Computed values

Experiment gives GaP (zincblende, F-43m) at ambient pressure a band gap of 2.25 eV (indirect). With GW (G₀W₀@PBE), we obtain for zinc-blende GaP (F-43m) (at 2 GPa) a calculated E_gap of 2.13 eV.